Computed values

| Crystal | Symmetry | Theory | Real part of the dielectric constant at a wavelength of 633 nm | Imaginary part of the dielectric constant at a wavelength of 633 nm |
|---|---|---|---|---|
| Ba3NiSr | Pm-3m, no. 221 | DFT-r2SCAN | -5.7 | 14 |
| CuIrTi6 | I4/mmm, no. 139 | DFT-r2SCAN | -4.1 | 24 |
| CaYSc2Se4 | P2/m | DFT-r2SCAN | -1.8 | 2.4 |
| CuSc3 | Pnma, no. 62 | DFT-r2SCAN | -2.1 | 20 |
| AgSnTi | P6_3/mmc, no. 194 | DFT-r2SCAN | 4.4 | 17 |
| Al5Sc2Zr | I4/mmm, no. 139 | DFT-r2SCAN | -0.15 | 32 |
| Cu3TeS2 | C2/m | DFT-r2SCAN | -1.8 | 8.3 |
| B6Nb4V | Cmmm, no. 65 | DFT-r2SCAN | 1.7 | 21 |
| Al2TaV | I4/mmm, no. 139 | DFT-r2SCAN | -6.3 | 17 |
| BaAgAu2Si | P4/mmm | DFT-r2SCAN | -0.64 | 11 |
| Bi4CuNi2 | Cmcm, no. 63 | r2SCAN+rVV10 | 0.97 | 21 |
| AsSe4Sn | C2/m, no. 12 | r2SCAN+rVV10 | 9.7 | 5.0 |
| La3GaGe | Pmmn | DFT-r2SCAN | 0.11 | 18 |
| LaN4Nb2 | Cmcm, no. 63 | DFT-r2SCAN | 11 | 9.8 |
| MgIrGa | P-6m2 | DFT-r2SCAN | 1.4 | 15 |
| Sr2RhAu3In4 | P-4m2 | DFT-r2SCAN | -11 | 14 |
| ScMo4 | I4/m | DFT-r2SCAN | -1.9 | 31 |
| AlHf4Si | I422, no. 97 | DFT-r2SCAN | 4.2 | 16 |
| AlRh5Ti2 | Pbam, no. 55 | DFT-r2SCAN | 17 | 34 |
| Al3Ca4Zn | Pmm2, no. 25 | DFT-r2SCAN | -8.4 | 12 |
| Mn5V4W | P4/mmm, no. 123 | DFT-r2SCAN | 5.6 | 19 |
| MoPt2Rh | I-4m2, no. 119 | DFT-r2SCAN | -5.1 | 63 |
| CuGe2La2Rh | P-6m2, no. 187 | DFT-r2SCAN | -2.7 | 8.2 |
| AgBi2Sc | P4/nmm, no. 129 | r2SCAN+rVV10 | -3.8 | 24 |
| CuMg4Rh3 | I4/mmm, no. 139 | DFT-r2SCAN | -10 | 17 |
| Ca2Rh5Ga2Sb | P4/mbm | DFT-r2SCAN | -4.6 | 18 |
| BaPt2GeBi | P21/m | DFT-r2SCAN | 0.86 | 16 |
| CdTi2 | I4/mmm, no. 139 | DFT-r2SCAN | 0.59 | 23 |
| BaCu2Sb3 | I4/mmm, no. 139 | r2SCAN+rVV10 | -2.0 | 16 |
| Au9Bi2Ca | P6_3/mmc, no. 194 | DFT-r2SCAN | -2.5 | 21 |
| antiperovskite Mn3SnN | Pm-3m | DFT-r2SCAN | -1.7 | 19 |
| NiAgZn6 | P4/mmm | DFT-r2SCAN | -12 | 21 |